First-principles data

The (11-20) surface of FeCoNi2 (P-3m1) (3.7 Å film) was studied in HSE06 hybrid DFT (remark: doubtful: it includes the strain energy of another functional's geometry), where its specific surface energy equals 1.59 J/m². Cd3Zn3S4Se2 (P1) was studied in r2SCAN meta-GGA, where its unit-cell edge length a equals 5.679 angstrom, its unit-cell edge length b equals 7.046 angstrom and its c-axis lattice parameter equals 8.117 angstrom.